PBEsol run on Hf4 Mg1 S8 in C2/m, neutral S vacancy defect (site 1 of 3), 26-atom simulation cell, with respect to the elemental phases finished: formation energy = 4.09 eV
AM05 run on Cd1 S2 Se2 Zn3 in P-4m2, neutral Cd self-interstitial, 32-atom simulation cell, with respect to the elemental phases (remark: doubtful: it includes the strain energy of another functional's geometry) finished: formation energy = 3.07 eV
r²SCAN+D3(BJ) run on Cd2 S6 Se1 Zn5 in R3m, neutral S vacancy defect (site 1 of 6), 42-atom simulation cell, with respect to the elemental phases finished: formation energy = 4.31 eV
r²SCAN+rVV10 run on Al4 Cu1 Ir1 Ni2 in Pmm2, neutral Ni vacancy defect (site 2 of 4), 32-atom simulation cell, with respect to the elemental phases finished: formation energy = 1.09 eV
BEEF-vdW run on Br4 O1 Tl1 W1 in C2/m, neutral O vacancy defect, 28-atom simulation cell, with respect to the elemental phases (remark: doubtful: it includes the strain energy of another functional's geometry) finished: formation energy = 5.49 eV
PET-OMAD-S (machine-learned potential) run on Mg1 Rh1 Zr2 in P4mm, neutral Rh vacancy defect, 32-atom simulation cell, with respect to the elemental phases finished: formation energy = 1.94 eV
PET-OMat-S (machine-learned potential) run on Sb3O4Cl in P2/c, neutral Sb vacancy (3-fold site), 32-atom cell, from the pure elements finished: formation energy = 3.43 eV
HSE06 run on Zr8In2C3N3 in P-3m1, neutral In vacancy, 48-atom cell, from the pure elements (remark: doubtful: it includes the strain energy of another functional's geometry) finished: formation energy = 3.20 eV
PBEsol run on Ag3 La1 Zn2 in P6/mmm, neutral Zn vacancy defect, 36-atom simulation cell, with respect to the elemental phases finished: formation energy = 1.09 eV
r²SCAN+rVV10 run on CsCaI3 in R-3c, neutral I vacancy, 30-atom cell, from the pure elements (remark: doubtful: it includes the strain energy of another functional's geometry) finished: formation energy = 4.15 eV
HSE06 run on As1 Ge2 Ni9 in P4/mmm, neutral As vacancy defect, 48-atom simulation cell, with respect to the elemental phases (remark: doubtful: it includes the strain energy of another functional's geometry) finished: formation energy = 3.00 eV
HSE06 run on Ag2 S3 Se1 Sn1 Sr1 in P1, neutral S self-interstitial, 32-atom simulation cell, with respect to the elemental phases (remark: doubtful: it includes the strain energy of another functional's geometry) finished: formation energy = 1.07 eV
BLYP run on La2NbIr4Ge3 in P-4m2, neutral Ge vacancy (4-fold site), 30-atom cell, from the pure elements (remark: doubtful: it includes the strain energy of another functional's geometry) finished: formation energy = 1.94 eV
PBEsol run on HfTa3V8 in P3m1, neutral Ta-on-V antisite (site 3 of 4), 36-atom cell, from the pure elements finished: formation energy = 0.38 eV
PBEsol run on Mo1 Ta1 W4 in P2_1/m, neutral W antisite on the Ta site, 24-atom simulation cell, with respect to the elemental phases finished: formation energy = 0.41 eV
r²SCAN run on Mg2 N4 Si1 Ti1 in Pmn2_1, neutral interstitial Cu, 32-atom simulation cell, with respect to the elemental phases finished: formation energy = 4.85 eV